With r²SCAN, we obtain for the (112) surface of Co$_{2}$Fe$_{8}$Ga (space group No. 12) a work function of 4.81 eV. Calculations on the (010) surface of Nb$_{6}$Si$_{5}$ (space group No. 72) with r²SCAN yield a work function of 4.39 eV. Calculations on the (103) surface of CuNi$_{2}$Zr$_{2}$ (space group No. 71) (spin-unpolarized) with r²SCAN yield a work function of 3.87 eV. Calculations on the (114) surface of Ge$_{2}$Sr (space group No. 141) with r²SCAN yield a work function of 3.42 eV. Calculations on the (11-20) surface of U2Co3Si (space group P63/mmc) with r²SCAN yield a work function of 3.68 eV. Calculations on the (013) surface of MnP-type PdSi (space group Pnma) with r²SCAN yield a work function of 4.67 eV. With r²SCAN, we obtain for the (11-21) surface of PrPd2Ga3 (space group P6/mmm) a work function of 3.98 eV. With r²SCAN, we obtain for the (213) surface of B$_{2}$CPd$_{2}$Y (space group No. 139) a work function of 3.80 eV. With r²SCAN, we obtain for the (100) surface of Bi$_{2}$K$_{5}$Sb$_{2}$ (space group No. 12) a work function of 2.08 eV. Calculations on the (101) surface of HfMo$_{6}$Ta$_{5}$ (space group No. 71) with r²SCAN+rVV10 yield a work function of 4.06 eV. Calculations on the (105) surface of BiIn$_{2}$Te$_{3}$ (space group No. 71) with r²SCAN+rVV10 yield a work function of 4.36 eV. With r²SCAN+rVV10, we obtain for the (100) surface of AsSc$_{3}$Te$_{3}$ (space group No. 11) a work function of 5.20 eV.